Si [Fd-3m], In on Si's site at the extrinsic stacking fault on (111), charge -1, relative to its site in the bulk by r2SCAN (VASP) (remark: not checked against measurements) -> E_seg (cubic stacking, 1.2 Å from the fault midplane) -0.031 eV, site energy at 2.0 Å from the fault center (hexagonal stacking) -0.069 eV, site energy at 4.3 Å from the fault center (hexagonal stacking) -0.073 eV, E_seg (cubic stacking, 5.1 Å from the fault midplane) -0.033 eV, E_seg (cubic stacking, 13.8 Å from the fault midplane) -0.001 eV
GaAs [F4̄3m], substitutional Bi on the As site at the (111) extrinsic stacking fault, defect charge 0, its bulk site taken as zero by PBEsol on rescaled r2SCAN geometries (VASP) (remark: not checked against measurements) -> E_site at d = 1.2 Å from the fault center (cation-face side, cubic layer) -0.005 eV, segregation energy E_seg (negative if favourable) in locally hexagonal stacking, 2.0 Å from the fault centre on the anion-face side -0.025 eV
SiC [P6₃mc], He_i at the (0001) double Shockley stacking fault (2SSF) of type (6,2), charge state 0 in 4H, measured from its energetically preferred site in the bulk crystal, Zhdanov numbers listed towards the Si-terminated face by HSE06 on r2SCAN geometries (VASP) (remark: not checked against measurements) -> site energy at 0.3 Å from the fault center toward the anion face, next to 4 Si 0.559 eV